First-principles data

Q: What does DFT-PBEsol give for hexagonal Te4 W3 in P63/m (on the lattice of Nb3Te4) (remark: without LO-TO splitting)?
A: The highest zone-center phonon is 199 cm⁻¹.

Q: What does DFT-r2SCAN give for rhombohedral As1 La2 Te1 in R-3m (remark: without LO-TO splitting)?
A: The highest zone-center phonon is 169 cm⁻¹.